Calculated properties

## Si: the Si(001) surface with 2 N and 2 H added, structure a3badc
PBEsol results
energy from the start: -0.12 eV

## HfO2: monoclinic HfO2 with 1 O and 4 H added, in charge state +2, structure 0f581f
r2SCAN results
energy from the start: -0.62 eV